Formula	Space group	Case	Functional	Result
Ge3C4	R3m	-	DFT (r2SCAN)	electronic DOS in a window of about ±0.4 eV centered on the Fermi energy 0.110 states/eV per atom
WC-type VN	-	-	AM05	electronic DOS in a window of about ±0.4 eV centered on the Fermi energy 0.236 states/eV per atom
TiCo2Al2	#139	-	DFT (PBEsol)	electronic DOS in a window of about ±0.4 eV centered on the Fermi energy 0.933 states/eV per atom; near-EF spin polarization -28.15 %; maximum local spin moment 1.310 Bohr magnetons
Ca4RuIrRh2N4	Fmmm	-	DFT (LDA)	electronic DOS in a window of about ±0.4 eV centered on the Fermi energy 0.468 states/eV per atom
HfNb3V2N6	#156	-	BEEF-vdW	electronic DOS in a window of about ±0.4 eV centered on the Fermi energy 0.357 states/eV per atom
AgRhCu3	#10	-	DFT (r2SCAN)	electronic DOS in a window of about ±0.4 eV centered on the Fermi energy 0.632 states/eV per atom; Voigt–Reuss–Hill shear modulus 53.06 GPa; Hill-averaged Young's modulus 143.5 GPa; maximum phonon frequency at Γ (simulation cell) 257.6 cm-1; enthalpy of mixing ΔH_mix from the R-3m end members Rh2Cu3 and Ag2Cu3 86.51 meV atom⁻¹; Poisson's ratio (Hill) 0.352
HfZrTiN3	P-6m2	-	HISS	electronic DOS in a window of about ±0.4 eV centered on the Fermi energy 0.201 states/eV per atom
La3Bi6SbAs2	#12	-0.5% biaxial strain in the (010) plane	DFT (PBEsol)	electronic DOS in a window of about ±0.4 eV centered on the Fermi energy 0.540 states/eV per atom; strain energy per atom 0.498 meV atom⁻¹; mean in-plane stress σ∥ (positive = tensile) -0.614 GPa
MoSi2-type Ti2Zn	I4/mmm	-	hybrid DFT (HSE06)	electronic DOS in a window of about ±0.4 eV centered on the Fermi energy 0.533 states/eV per atom; maximum phonon frequency at Γ (simulation cell) 308.1 cm-1
cubic perovskite BaFeO3	-	-	DFT (LDA)	electronic DOS in a window of about ±0.4 eV centered on the Fermi energy 0.257 states/eV per atom; near-EF spin polarization -22.01 %; maximum local spin moment 2.597 Bohr magnetons
Ge2SSe3	#12	-	r2SCAN+rVV10	electronic DOS in a window of about ±0.4 eV centered on the Fermi energy 0.173 states/eV per atom
Ba2IrAgN	#123	-	DFT (LDA)	electronic DOS in a window of about ±0.4 eV centered on the Fermi energy 0.360 states/eV per atom
HfZn2Ga	#22	-	DFT (r2SCAN)	electronic DOS in a window of about ±0.4 eV centered on the Fermi energy 0.615 states/eV per atom; maximum phonon frequency at Γ (simulation cell) 196.1 cm-1
CsRb3H4Po4	#44	-	DFT (r2SCAN)	electronic DOS in a window of about ±0.4 eV centered on the Fermi energy 0.438 states/eV per atom; enthalpy of mixing ΔH_mix from the Amm2 end members RbHPo and CsHPo 2.560 meV atom⁻¹
Zr3CuAu2Ga3Sn3	#2	-	optB88-vdW	electronic DOS in a window of about ±0.4 eV centered on the Fermi energy 0.400 states/eV per atom
Ba2Zn4Al2SiGe	#38	-	DFT (LDA)	electronic DOS in a window of about ±0.4 eV centered on the Fermi energy 0.334 states/eV per atom